PBE0 gives Al4PAs2Sb (Pmm2) a calculated bandgap of 2.01 eV.

RS-DDH gives Ga2Al3P4As (Imm2, no. 44) (pressure: 8 GPa) a calculated bandgap of 2.04 eV.

DFT-HSE06 gives SiSn (P-6m2, no. 187) ((0001)-plane biaxial strain: +1.6%, cell clamped out of plane) a calculated bandgap of 0.46 eV.

SCAN+rVV10 predicts that BiIn2SbTe6 (Pm) (remark: doubtful: the gap is so narrow that the bands may be crossed or inverted) has a calculated bandgap of 0.03 eV.